* monoclinic zirconia, C interstitial, net spin moment: 1 μB for charge +3, 0 μB for charge +2, metastable defect configuration for charge +3: DD-r²SCAN (remark: one charge is never the lowest (negative U); such barriers missed their lab check, and real ones can be far lower) classical barrier for electron capture at charge state +3 (configuration-coordinate diagram) 1.38 eV, Marcus electron-capture barrier, q = +3 1.64 eV
* single Zn adatom on monolayer h-BN: transition-state theory on r²SCAN+rVV10 (remark: this method missed its lab check on barriers; a barrier under about 0.01 eV isn't resolved; the prefactor is assumed, and may be tenfold off; only a scale, as the barrier is under 3 kT) rate constant k_hop(25 °C) per path, easiest direction 5.3e+12 s⁻¹, rate constant k_hop(100 °C) per path, easiest direction 6.9e+12 s⁻¹, rate constant k_hop(250 °C) per path, easiest direction 1e+13 s⁻¹, rate constant k_hop(400 °C) per path, easiest direction 1.3e+13 s⁻¹